First-principles data

| compound | symmetry | system | theory | remark | result |
|---|---|---|---|---|---|
| monoclinic Bi2O3(SeO4) | P2_1, #4 | - | DFT (r2SCAN) | the magnetic order is undecided | maximum magnetic moment on an individual atom 0.64 μB; magnetization 0.04 T |
| orthorhombic Sc3MgSi | Amm2, #38 | - | DFT (r2SCAN) | the magnetic order is undecided | net magnetization 0.42 μB/atom |
| KSrTiOsO6 | F-43m | (110) surface | r2SCAN+U | - | surface energy 1.38 J/m² |
| monoclinic SrLaAlTcO6 | P2/m, #10 | - | DFT (r2SCAN) | - | net magnetization 0.00 μB/atom |
| MnIr2Ga4 | R-3m | - | DFT (r2SCAN) | - | formation energy per atom -0.50 eV/atom |
| trigonal Sc2Mg3Co3 | P-3m1, #164 | - | DFT (r2SCAN) | - | density 4.02 g/cc; decomposition energy ΔEd (compound minus competing phases) 63 meV/atom; cohesive energy of the solid 3.54 eV/atom; density of states at the Fermi energy 0.66 per eV per atom |
| monoclinic YSnVS5 | C2/m, #12 | - | r2SCAN+rVV10 | - | net magnetization 0.00 μB/atom |
| trigonal Co2AlSi2 | P-3m1, #164 | (10-10) face, spin-unpolarized | DFT (r2SCAN) | - | surface energy 1.94 J/m² |
| tetragonal Ba3NiTe4 | P4/nmm, #129 | - | DFT (r2SCAN) | - | maximum magnetic moment on an individual atom 0.60 μB; magnetization 0.00 T; spin polarization ratio at the Fermi energy (absolute value) 0.00 %; FM stabilisation energy against the most favourable competing order -18 meV per magnetic atom |
| Os2Si | Pbam | - | DFT (r2SCAN) | - | volume per atom 13.3 Å³ per atom |
| orthorhombic MnFe3B5 | Cmcm, #63 | double counting: fixed, kelvin: 600 | r2SCAN+DMFT at 600 K with a fixed double counting, paramagnetic | - | paramagnetic DMFT band gap 0.0 eV |
| Sc2S5 | Fmmm | - | r2SCAN+rVV10 | - | volume per atom 23.6 Å³ per atom |